- Mn2P3Sc3 in P4/nmm: DFT-PBEsol (remark: the magnetic order is undecided) magnetic moment 0.44 μB/atom
- Ag3C6CoN6 in P-31m: DFT-HSE06 calculated least direct gap 4.97 eV
- Ni3O4 in Cmmm: PBE+U largest atomic moment 1.69 μB, magnetisation 0.00 T, lead of parallel spins over the best other order -79 meV per magnetic atom
- Bi2Sn2Se2S3 in Pnma: r2SCAN+rVV10 volume 26.3 Å³/atom
- Ba2GaNbO6 in Fm-3m: harmonic phonons in HSE06 (as a correction to r2SCAN's) lowest optical phonon at Γ (negative if imaginary) by HSE06 129 cm⁻¹, highest phonon at Γ without the LO shift by HSE06 789 cm⁻¹, lowest phonon among the waves that double the cell (negative if imaginary) by HSE06 91 cm⁻¹, most imaginary phonon (negative, or 0 if there is none) by HSE06 0 cm⁻¹, top of the phonon spectrum by HSE06 789 cm⁻¹, mean phonon frequency by HSE06 310 cm⁻¹
- LiBaInP2 in C2/m: DFT-PBE formation energy -0.78 eV/atom
- BiRbSn in Pnma: DFT-PBE calculated band gap 0.00 eV
- Li3AlP2 in Ibam: DFT-HSE06 volume 16.4 Å³/atom
- LiSe4TlZn2 in I-42m: r2SCAN+rVV10 volume 24.4 Å³/atom
- AsRhS in Pca2_1, start: HSE06: G0W0@HSE06 least direct gap by G0W0 from HSE06 2.47 eV, excess of the least direct gap over the band gap by G0W0 from HSE06 0.35 eV
- GeLi3Zn in R3m: DFT-r2SCAN magnetic moment 0.00 μB/atom
- Ag2F6Mn in P-3m1: DFT-r2SCAN formation energy -2.06 eV/atom
- Cs3Mn2O6 in R3m: r2SCAN+U formation energy -1.72 eV/atom
- Cs2CuSb in P4_2/m: DFT-r2SCAN calculated band gap 1.50 eV
- NaH2BCO5 in P-1: DFT-HSE06 calculated least direct gap 7.90 eV
- O4ScU in P2/c: DFT-r2SCAN largest atomic moment 0.89 μB, magnetisation 0.00 T, lead of parallel spins over the best other order -1 meV per magnetic atom
- BaAgBi in P63/mmc: r2SCAN+rVV10 density 7.69 g/cm³, energy above competing phases -53 meV/atom, cohesive energy 3.44 eV/atom, states at Fermi level 0.00 per eV per atom
- Na2RuP in P4/nmm: DFT-r2SCAN calculated band gap 0.00 eV
- Cs2TlSrBr5 in Pmc21: DFT-r2SCAN density 4.25 g/cm³, energy above competing phases 32 meV/atom, cohesive energy 3.23 eV/atom
- CoLi5Ni2Si4 in P-3m1: DFT-PBEsol density 3.94 g/cm³, states at Fermi level 0.29 per eV per atom
- yuanjiangite (AuSn): r2SCAN+rVV10 bulk modulus 92 GPa
- CrF6Re in I4/mmm: r2SCAN+U density 4.43 g/cm³
- Ba2CoFe2O7 in P-42_1m: r2SCAN+U magnetic moment 0.42 μB/atom
- ZnGeF6 in Fdd2: DFT-HSE06 formation energy -2.50 eV/atom
- CoIn2MnO6 in P2_1/c, transition: Curie: r2SCAN+U fit to orders, Monte Carlo Curie temperature by the fit to orders 101 K
- Mn2Te2Zr7 in Imm2: DFT-r2SCAN largest atomic moment 2.81 μB, magnetisation 0.00 T, size of the spin polarisation at Fermi level 0.0 %, lead of parallel spins over the best other order -48 meV per magnetic atom
- MnMo2O4 in I4_1/amd: r2SCAN+U largest atomic moment 4.09 μB, magnetisation 0.00 T, lead of parallel spins over the best other order -134.7 meV per magnetic atom
- F2MnNa2O4S in C2/m: DFT-r2SCAN volume 12.7 Å³/atom
- LaO4ScSr in Aem2: DFT-PBE density 5.31 g/cm³, energy above competing phases 15 meV/atom, cohesive energy 6.48 eV/atom
- Sm2MnFeO6 in P21/c: r2SCAN+U volume 11.7 Å³/atom
- Cs2InNaP2 in Ibam: HSEsol formation energy -0.52 eV/atom
- CdN3O6Rb in R3: DFT-PBE density 3.34 g/cm³, energy above competing phases 88 meV/atom, cohesive energy 3.94 eV/atom